Simulation summary

1. TmAg3Cl6 (R-3): DFT-r2SCAN (remark: 4f moments left out) magnetization M 0.00 μ_B/atom
2. VCuO3 (R3c), spin-restricted: r²SCAN+U formation enthalpy -1.74 eV/atom
3. ZnCd3Hf11Mg6CsB30 (P31m): DFT-r2SCAN magnetization M 0.00 μ_B/atom
4. MoBi6O9Cl6 (P21/m): DFT-HSE06 theoretical E_g 1.35 eV
5. Au2Nb (I4/mmm): DFT-r2SCAN ρ 15.43 g cm⁻³, ΔE vs. competing phases 22 meV/atom, E_coh per atom 4.57 eV/atom, density of states at the Fermi level 0.61 per eV per atom
6. NaKB2Te2O10 (Pna21): DFT-r2SCAN ΔE vs. competing phases 5 meV/atom, E_coh per atom 4.72 eV/atom
7. ilmenite-type LiAsO3 (R-3): r²SCAN+rVV10 m*_DOS,e 0.56 m₀, hole density-of-states effective mass 14.07 m₀, minimum energy separation to the next conduction band for states near the CBM 1.86 eV, minimum directional electron effective mass 0.49 m₀, largest principal value of the conduction-band effective mass tensor 0.79 m₀, energy of the lowest opposite-spin conduction state above the conduction band minimum 0.00 eV
8. Mo4W9Sc6Li2Na (P4/mmm): DFT-r2SCAN area-weighted mean surface energy from the Wulff construction 0.67 J m⁻², fractional area of the dominant set of symmetry-equivalent faces on the Wulff polyhedron 79 %, Wulff shape flatness 7.02, particle elongation (Gibbs–Wulff construction) 1, sphericity of the Wulff shape 0.52, formation energy of a 5 nm nanoparticle 0.231 eV/atom
9. Pd4CsTeSe (Amm2): DFT-r2SCAN theoretical E_g 0.00 eV
10. TcNbTi (I4mm): DFT-r2SCAN bulk modulus B 191 GPa
11. GaN3O6 (R-3c): DFT-HSE06 theoretical min. direct gap 4.66 eV
12. Ba2NiTiO6 (R3m): DFT-r2SCAN rigidity modulus 72 GPa, Young's modulus 183 GPa